Simulation summary

Formula; Symmetry; measured; Functional; Energy above the hull (EAH) [meV per atom]; Atomisation energy per atom [eV per atom]; ρ_calc [g cm⁻³]
Al2 Ca1 O6 Si1; No. 13; Al2 Ca1 O6 Si1 (kushiroite, C2/c): density 3.4 g/cm³; DFT-r2SCAN; 21; 6.39; 3.43
Ba1 Fe1 N3; No. 63; -; DFT-r2SCAN; 0.0; 4.75; 5.15